DFT results

GGA-PBEsol gives an isolated Nb adatom on Zr(0001) a nearest-neighbour distance to Zr at the preferred adsorption site of 2.58 Å, a vertical distance above the outermost atom of the clean surface, at the minimum-energy site of 1.79 Å and a magnitude of the adatom's Hirshfeld magnetic moment (spin only) at the lowest-energy site of 1.10 Bohr magnetons.